Simulation summary

## orthorhombic NbSrO3(100) surface, 5.7-Å-thick slab
r²SCAN+rVV10 results
remark: doubtful
DOS within ~0.2 eV of E_F: 0.392 states/eV per atom

## Hf3C2O(100) surface (C2/m, No. 12), 14.6-Å-thick slab
DFT (PBEsol) results
DOS within ~0.2 eV of E_F: 0.373 states/eV per atom

## SnPt2Y, slab model of the (10-10) surface, thickness ≈ 12 Å, Pd substituted for the outermost Pt
DFT (r2SCAN) results
DOS within ~0.2 eV of E_F: 0.360 states/eV per atom

## Fe2Ir (C2/m)
DFT (PBEsol) results
remark: doubtful: it relaxed to a cell whose proportions differ from the given one's by over 8%
DOS within ~0.2 eV of E_F: 1.125 states/eV per atom
electron spin polarization in an energy window around E_F: 4.19 %
isotropic shear modulus μ (Hill approximation): 115.1 GPa
VRH Young's modulus: 286.6 GPa
max. atomic spin moment m_s: 2.263 μB
Poisson's ratio (Voigt–Reuss–Hill average): 0.245

## Au3Pd2Ca2 (C2/m, No. 12)
DFT (LDA) results
DOS within ~0.2 eV of E_F: 0.337 states/eV per atom

## PdRhLaP2 (P4/nmm, No. 129)
rVV10 results
DOS within ~0.2 eV of E_F: 0.400 states/eV per atom

## SnTe3 (P4/nmm)
OFR2 results
DOS within ~0.2 eV of E_F: 0.442 states/eV per atom

## rhombohedral trinickel diselenide(0001) surface, 14.2-Å-thick slab
DFT (PBEsol) results
DOS within ~0.2 eV of E_F: 0.710 states/eV per atom

## BaRh2In (R-3m)
vdW-DF-C09 results
DOS within ~0.2 eV of E_F: 0.779 states/eV per atom
mean magnitude of the group velocity on the Fermi surface: 3.480 10⁵ m/s

## Zn2La3Sr (P4/mmm, No. 123)
DFT (PBEsol) results
DOS within ~0.2 eV of E_F: 1.248 states/eV per atom
isotropic shear modulus μ (Hill approximation): 18.71 GPa
VRH Young's modulus: 46.89 GPa
single-crystal elastic constant C11: 57.30 GPa
single-crystal elastic constant C12: 23.90 GPa
single-crystal elastic constant C13: 21.90 GPa

## Al8Rh (I4/mmm, No. 139)
r²SCAN+SOC results
DOS within ~0.2 eV of E_F: 0.452 states/eV per atom

## Ta2MoCo (P4/mmm), (110) surface, 6.7 Å film
DFT (PBEsol) results
DOS within ~0.2 eV of E_F: 0.964 states/eV per atom

## Ga3NPSb (Imm2, No. 44)
HSE03 results
DOS within ~0.2 eV of E_F: 0.162 states/eV per atom

## Ca2Y2Au3 (R-3m)
DFT (r2SCAN) results
DOS within ~0.2 eV of E_F: 0.688 states/eV per atom

## ZnAu2Y3(110) surface (P4/mmm, No. 123), 12.6-Å-thick slab
DFT (PBEsol) results
DOS within ~0.2 eV of E_F: 0.794 states/eV per atom

## Cu5Sc6Mg(010) surface (Cmmm, No. 65), 13.8-Å-thick slab
DFT (PBEsol) results
DOS within ~0.2 eV of E_F: 0.806 states/eV per atom

## Ir (P63/mmc), (0001) surface, 15.5 Å film
optPBE-vdW results
DOS within ~0.2 eV of E_F: 1.281 states/eV per atom

## Co2Fe7(10-10) surface (P-3m1, No. 164), 10.3-Å-thick slab
DFT (PBEsol) results
remark: doubtful
DOS within ~0.2 eV of E_F: 0.779 states/eV per atom
electron spin polarization in an energy window around E_F: -10.94 %

## La6CSb2, slab model of the (111) surface, film thickness ~12 Å, plane indexed on the ordered lattice, Gd replacing the outermost La atoms
HSE12s results
DOS within ~0.2 eV of E_F: 0.575 states/eV per atom
electron spin polarization in an energy window around E_F: 21.26 %
max. atomic spin moment m_s: 7.085 μB

## Ti2WRh, (110) film, about 9 Å thick
DFT (r2SCAN) results
DOS within ~0.2 eV of E_F: 1.012 states/eV per atom

## CoPdNi3 (R3m), (11-20) surface, 5.1 Å film
DFT (PBEsol) results
DOS within ~0.2 eV of E_F: 1.538 states/eV per atom
electron spin polarization in an energy window around E_F: -80.01 %
max. atomic spin moment m_s: 1.958 μB

## Ga2Co2Y(100) surface (I4/mmm, No. 139), 4.0-Å-thick slab
DFT (r2SCAN) results
DOS within ~0.2 eV of E_F: 0.961 states/eV per atom
electron spin polarization in an energy window around E_F: -42.78 %
max. atomic spin moment m_s: 1.557 μB

## ZrY2As3(110) surface (I4/mmm, No. 139), 11.2-Å-thick slab
HISS results
DOS within ~0.2 eV of E_F: 0.237 states/eV per atom

## Y6C2N(010) surface (C2/m, No. 12), 5.3-Å-thick slab
BEEF-vdW results
DOS within ~0.2 eV of E_F: 1.238 states/eV per atom

## ReW2S5Se (Cm, No. 8), free-standing 2D crystal, 2 layers thick
SOGGA results
DOS within ~0.2 eV of E_F: 0.440 states/eV per atom

## Pt2NiCuAl6 (Cm), (010) surface, 6.2 Å film
hybrid DFT (HSE06) results
remark: doubtful
DOS within ~0.2 eV of E_F: 0.321 states/eV per atom

## Ir2NiO6 (P42/mnm), (001) surface, 18.5 Å film
hybrid DFT (HSE06) results
DOS within ~0.2 eV of E_F: 0.069 states/eV per atom
electron spin polarization in an energy window around E_F: -31.28 %
max. atomic spin moment m_s: 1.686 μB

## SnInHf4(101) surface (P4/mcc, No. 124), 8.6-Å-thick slab
r²SCAN+SOC results
DOS within ~0.2 eV of E_F: 0.752 states/eV per atom

## AlAgZr, slab model of the (001) surface, film thickness ~11 Å, plane indexed on the ordered lattice, Hg replacing the outermost Ag atoms
GAM results
DOS within ~0.2 eV of E_F: 0.546 states/eV per atom

## Ga2VZr6(10-10) surface (P-62m, No. 189), 19.6-Å-thick slab
WC results
DOS within ~0.2 eV of E_F: 1.065 states/eV per atom

## Pd8Nb(100) surface (I4/mmm, No. 139), 16.5-Å-thick slab
TM results
DOS within ~0.2 eV of E_F: 0.942 states/eV per atom

## Al5NiRu4(110) surface (P4/mmm, No. 123), 8.4-Å-thick slab
DFT (PBEsol) results
DOS within ~0.2 eV of E_F: 0.771 states/eV per atom